Simulation summary

In3Al2GaSe6, two-dimensional (2D) nanosheet, uniaxially strained by +1.5% along a shortest lattice vector; PBE; calculated lowest direct band-gap energy E_dir: 1.580 eV
W6Cr7 in R-3m, #166, +0.75% equibiaxial strain in (0001); PBE (remark: doubtful: the average over energy may be far from the value at the Fermi level itself, and can even change the other way); density of electronic states g(E) within roughly 0.4 eV on either side of the Fermi level: 1.077 states/eV per atom
CoPtAl2 in P3m1, #156; EAM (force field) (remark: doubtful: it relaxed to a cell whose proportions differ from the given one's by over 8%); C44: 37.86 GPa
ScGaO3 in C2/m, #12, +1.2% equibiaxial strain in (010); PBE; E_strained − E_unstrained: 2.758 meV/atom; mean in-plane normal stress in the tension-positive convention: 3.275 GPa